Within HSE, Ti3Ni2Al (space group P4/mmm) (remark: without LO-TO splitting) is found to have a highest Γ-point phonon frequency of 302 cm^-1.